First-principles data

Task: estimate the ωB97M-V//ωB97X-D3(BJ) result for the gas-phase dissociative electron attachment e⁻ + Si(NMe2)2 → Si(NMe2) + NMe2⁻ (remark: not checked against measurements).
Answer: 0 K thermochemical limit for the reaction 3.13 eV